DFT results

r2SCAN gives a (100)-oriented tetragonal GeO₄Sn surface (#113) (t_film = 4.6 Å) a ⟨dNN⟩ of 1.802 Å, a film thickness measured between the outermost atomic centers of 4.489 Å and a shortest interatomic contact of 1.733 Å.
PBE gives a (112̄0)-oriented trigonal CdMgO₃Zn surface (#156) (t_film = 7.9 Å) a ⟨dNN⟩ of 1.970 Å, a film thickness measured between the outermost atomic centers of 6.955 Å and a shortest interatomic contact of 1.832 Å.
PBE+D3(BJ) predicts that a two-dimensional structure of rhombohedral PS₃Ti (#148) (3-layer slab) has a ⟨dNN⟩ of 2.148 Å, a thickness between the outermost atoms of 15.41 Å and an average layer spacing d_avg of 6.118 Å.
PBE predicts that a (101̄0)-oriented hexagonal NiPdSi surface (#189) (t_film = 5.3 Å) has a ⟨dNN⟩ of 2.332 Å, a film thickness measured between the outermost atomic centers of 3.957 Å and a shortest interatomic contact of 2.282 Å.
PBE+D3(BJ) predicts that a two-dimensional structure of rhombohedral SbScSeTe₂ (#160) (3-layer slab) has a ⟨dNN⟩ of 2.873 Å, a thickness between the outermost atoms of 26.59 Å and an average layer spacing d_avg of 9.826 Å.
PBE predicts that a (100)-oriented tetragonal InN₄Sc₂Y surface (#119) (t_film = 4.7 Å) has a ⟨dNN⟩ of 2.184 Å, a film thickness measured between the outermost atomic centers of 2.704 Å and a shortest interatomic contact of 2.101 Å.
PBEsol predicts that a (0001) film of Gd2O3 (about 12 Å thick, with S for the outermost O) has a ⟨dNN⟩ of 2.436 Å, a thickness between the outermost atoms of 11.62 Å and a shortest interatomic distance between a substituted site and the remainder of the film of 2.578 Å.
PBE+D3(BJ) gives a sheet of As2Se3 (P21/c) (1 layer) a ⟨dNN⟩ of 2.417 Å, a thickness between the outermost atoms of 2.967 Å, an a of 4.207 Å and a cell length b of 12.07 Å.
PBEsol gives the (110) surface of SrB6 (Pm-3m) (5.9 Å film) a ⟨dNN⟩ of 1.852 Å, a film thickness measured between the outermost atomic centers of 4.634 Å and a shortest interatomic contact of 1.631 Å.
PBEsol predicts that the (11-20) surface of NiAs-type CrTe (P63/mmc) (8.1 Å film) has a ⟨dNN⟩ of 2.693 Å, a film thickness measured between the outermost atomic centers of 6.371 Å and a shortest interatomic contact of 2.667 Å.
PBE predicts that a (100)-oriented tetragonal La₂NiS₄ surface (#139) (t_film = 4.7 Å) has a ⟨dNN⟩ of 2.505 Å, a film thickness measured between the outermost atomic centers of 2.850 Å and a shortest interatomic contact of 2.135 Å.
r2SCAN predicts that a (112̄0)-oriented hexagonal ClMg₂P surface (#187) (t_film = 13.4 Å) has a ⟨dNN⟩ of 2.540 Å, a film thickness measured between the outermost atomic centers of 11.68 Å and a shortest interatomic contact of 2.445 Å.